Simulation summary

- (10-10)-oriented β-Si3N4 whose initially bare surface has lost 2 N and gained 3 O at each of 6.0 sites per nm², A = 1.32 nm² per surface cell: r2SCAN+rVV10 (remark: from a provisional projection; the slab may be too thin) average ICOHP between added O and its bonded Si neighbors (2 in all, at least one more than 0.6 Å above it) -8.93 eV, O–Si bond order ⟨ICOBI⟩ for added O with 2-fold Si coordination and at least one bonded Si more than 0.6 Å above it 0.74